DFT results

CuZr₆Sb₂ [#189]
functional: r2SCAN meta-GGA
minimum Zr–Cu interatomic distance: 2.65 Å
minimum Zr–Sb interatomic distance: 2.99 Å

C17H15IO2S [P-1]
functional: r2SCAN+rVV10
minimum C–H interatomic distance: 1.08 Å
minimum C–O interatomic distance: 1.37 Å
shortest C–C distance: 1.38 Å
minimum O–S interatomic distance: 1.50 Å
minimum C–I interatomic distance: 2.11 Å

eta-Ni₂Ti₄N
functional: r2SCAN meta-GGA
minimum Ti–N interatomic distance: 2.09 Å
minimum Ti–Ni interatomic distance: 2.46 Å

LaIn3 [P63/mmc]
functional: r2SCAN meta-GGA
shortest In–In distance: 3.13 Å
minimum La–In interatomic distance: 3.31 Å